Computed values

[LDA] Cs2AlH5 (space group P4/mmm): volume = 18.1 Å³/atom
[r2SCAN] Sc3In2YN6 (space group P-3m1): volume = 12.3 Å³/atom